Computed values

When an ordered alloy with Pb substituting for 1 of 16 Ge atoms in germanium (Ge) [Fd-3m, no. 227] (neutral Ge15Pb cell of symmetry F-43m, in shear on (111) along [11-2], other stresses relaxed) is calculated with GGA-PBEsol, the shear force per unit deformed area at 21% shear strain is 3.74 GPa, the shear force per unit deformed area at 24.5% shear strain is 3.77 GPa, the shear force per unit deformed area at 28% shear strain is 3.70 GPa and the shear force per unit deformed area at 31.5% shear strain is 3.62 GPa.